Computed values

When NbTiO4 (Cmmm, orthorhombic) is calculated with MACE-MPA-0 (machine-learned potential), the energy relative to the P4/mmm structure is -189.2 meV/atom.
When Pb2SnTiO6 (P4mm, tetragonal) is calculated with PBEsol+U (remark: doubtful: it includes the strain energy of another functional's geometry), the energy relative to the P4/mmm structure is -10.14 meV/atom.
When RuIr (P-6m2, hexagonal) is calculated with DFT (PBE) (remark: doubtful), the energy relative to the P4/mmm structure is 5.01 meV/atom.
We ran DFT (PBEsol) on MgIn3 (I4/mmm, tetragonal) (remark: doubtful: it includes the strain energy of another functional's geometry) and found that its energy relative to the P4/mmm structure is -11.35 meV/atom.
When Pb2ZrTiO6 (R3m) is calculated with DFT (PBE), the energy relative to the P4/mmm structure is -34.42 meV/atom.
We ran rSCAN on sodium bismuth titanate (P4mm, tetragonal) (remark: doubtful: it includes the strain energy of another functional's geometry) and found that its energy relative to the P4/mmm structure is -53.01 meV/atom.
When copper(II) chloride (Fm-3m, cubic) is calculated with PBE+D3 (remark: doubtful: it includes the strain energy of another functional's geometry), the energy relative to the P4/mmm structure is 232.6 meV/atom.
When ScAlAs2 (I41/amd) is calculated with r2SCAN meta-GGA (remark: doubtful: it includes the strain energy of another functional's geometry), the energy relative to the P4/mmm structure is 7.77 meV/atom.
When TiW (Pm-3m, cubic) is calculated with revPBE (remark: doubtful: it includes the strain energy of another functional's geometry), the energy relative to the P4/mmm structure is -38.35 meV/atom.
We ran r2SCAN+rVV10 on Pb2SnHfO6 (P4mm, tetragonal) (remark: doubtful: it includes the strain energy of another functional's geometry) and found that its energy relative to the P4/mmm structure is -17.90 meV/atom.
We ran rSCAN on ordered CaZr0.5Ti0.5O3 (Fm-3m, cubic) (remark: doubtful: it includes the strain energy of another functional's geometry) and found that its energy relative to the P4/mmm structure is -17.18 meV/atom.
We ran r2SCAN+rVV10 on Sr2SnTiO6 (Fm-3m, cubic) (remark: doubtful: it includes the strain energy of another functional's geometry) and found that its energy relative to the P4/mmm structure is -9.65 meV/atom.